DFT results

According to HSE06, Cu4 La1 Zn1 [F-43m] (constrained to the LaAuCu4 lattice) has a computed VBM–CBM gap of 0.0 eV.
According to optB88-vdW, SrO2 [Immm] has a computed smallest direct gap of 2.111 eV.
At the PET-OMAD-S (machine-learned potential) level, CaPtCu4 [P-6m2] shows a min. optical phonon freq. at Γ (imag. as negative) of 90.11 1/cm.
According to SevenNet-l3i5+D3(BJ) (machine-learned potential), MgBi2Te4 [R-3m] (remark: without LO-TO splitting) has a highest Γ-point phonon frequency of 185 1/cm.
According to r2SCAN, As2 In5 N3 [C2] has a formation energy per atom of -0.1 eV/atom.
According to LDA, Ta3 W1 [P4/mmm] has a D(E) averaged from about 0.2 eV below to about 0.2 eV above E_F of 1.024 states/eV per atom and a mean Fermi speed of 6.011 10⁵ m/s.
At the PBEsol level, Ba2 Cu2 O3 [C2/m] shows an ε(0) of 11.
According to PET-MAD-S 1.6 (machine-learned potential), Hf1 Nb2 [Cmcm] has a volume of 20 Å^3/atom.
According to PBEsol, ordered Mg0.5Zn0.5GeO3 [R3] has a density of 5.570 g cm⁻³, a mean nearest-neighbor separation of 1.903 Å, a lattice parameter a of 4.971 Å, a cell parameter along the c axis of 13.83 Å, a mean Mg–neighbor distance (6 nearest neighbors) of 2.098 Å and a mean Zn–neighbor distance (6 nearest neighbors) of 2.153 Å.
At the DD-RSH-CAM level, zinc silicate [Pbam] shows a computed smallest direct gap of 6.019 eV. Measurements on Zn2SiO4 (willemite, R-3) find a band gap of 5.4 eV.
According to PBEsol, TaSnSe2 [P-6m2] (-2.25% uniaxial strain along [1-100], other dimensions held) (remark: without LO-TO splitting) has a highest Γ-point phonon frequency of 287 1/cm.
According to HSE06, Ni5 Zr1 [Cmmm] (constrained to the TiNi5 lattice) has a min. optical phonon freq. at Γ (imag. as negative) of 160.2 1/cm.